{"compound": "reaction Cu(CF3C(O)CC(CF3)O)(hfac)* → Cu(hfac)* + CF3C(O)CC(CF3)O* on Al/Cu-terminated θ-CuAl2(101)", "system": "hfac: hexafluoroacetylacetonate", "method": "RPBE//rev-vdW-DF2", "remark": "the surface itself rearranges", "intrinsic activation energy of the surface step, from the adsorbed reactant [eV]": 0.37}
{"compound": "Pt substituted at the Ti position in non-crystalline Ti35Al15N50", "system": "mean over sites", "method": "PBEsol on r2SCAN geometries", "remark": "not checked against measurements; a learned potential made the glass; some hops differ from the host atom's; only 1 site gave a value; sites were chosen for an easy hop of the host's atom", "E_bind to an adjacent Ti vacancy (> 0 for attraction) [eV]": -0.32, "relative activation energy for vacancy hopping vs Ti (barrier difference less binding) [eV]": 0.46}
{"compound": "clean (-111) face of HfO2 in the monoclinic phase", "system": "Se atom (in HSe; bonded to H, and to 2 Hf of the surface) of reacted H2Se (split into HSe (on Hf) and H (on O)), coverage 0.76 per nm²", "method": "r2SCAN on r2SCAN+rVV10 geometries", "remark": "other products may be lower", "Bader charge on Se in the ground state [e]": -0.50, "QTAIM charge of Se in the presence of the core hole, including the hole's charge [e]": -0.17, "Bader electrons gained by the adsorbate upon core-hole creation (overestimates the charge transfer)": 0.34}
{"compound": "rutile GeO2", "space_group": "P42/mnm", "system": "Ga on Ge's site next to a vacancy of O, charge 0, spin 1/2, about Cs symmetry, nucleus: O with 3 Ge at 1.86 to 1.91 Å, 1.91 Å from the atom with the most spin", "method": "r2SCAN on HSE06 geometries", "remark": "this charge is never the stable one; in a test radical the isotropic part was over 25% off the all-electron value", "isotropic hyperfine interaction with the oxygen-17 nucleus [MHz]": -52.4, "A_dip(¹⁷O) (A∥ = A_iso + 2A_dip) [MHz]": -7.73}